First-principles data

With HSE06 hybrid DFT, we obtain for Os_Si in 4H-silicon carbide in #186 (4H polytype, charge +2, spin 1, on the quasi-cubic site of Si, about C3v symmetry, nucleus: C with 4 Si at 1.88 to 1.89 Å, 4.8 Å from the atom with the most spin, mean of 3 alike) a ¹³C Fermi contact term a of 1.37 MHz, a dipolar part of the ¹³C hyperfine interaction, (A∥ − A_iso)/2 of 0.59 MHz, a site spin magnetisation (Voronoi-cell integration) of 0.008 electrons and a Np↑ − Np↓ in the atom's PAW sphere of 0.005 electrons. Calculations on Zr on C's site in C in Fd-3m (charge -1, spin 1/2, about D2d symmetry, nucleus: C with 4 C at 1.53 to 1.57 Å, 2.96 Å from the atom with the most spin, mean of 8 alike) with HSE06 hybrid DFT yield a ¹³C Fermi contact term a of 6.09 MHz, a dipolar part of the ¹³C hyperfine interaction, (A∥ − A_iso)/2 of 0.45 MHz, a site spin magnetisation (Voronoi-cell integration) of 0.009 electrons, a l = 0 projected spin population in the atom's PAW sphere of 0.001 electrons and a Np↑ − Np↓ in the atom's PAW sphere of -0.001 electrons. With HSE06 hybrid DFT, we obtain for a nearest-neighbor W_Hf–C_O pair in monoclinic hafnium oxide in #14 (charge -1, spin 1/2, on the O site with 4 Hf at a mean 2.20 Å, about C1 symmetry, nucleus: C with 1 W at 1.85 Å and 3 Hf at 2.26 to 2.32 Å, part of the defect, 1.85 Å from the atom with the most spin) a ¹³C Fermi contact term a of -12.5 MHz, a dipolar part of the ¹³C hyperfine interaction, (A∥ − A_iso)/2 of 4.12 MHz, a site spin magnetisation (Voronoi-cell integration) of -0.055 electrons, a l = 0 projected spin population in the atom's PAW sphere of -0.003 electrons and a Np↑ − Np↓ in the atom's PAW sphere of -0.037 electrons.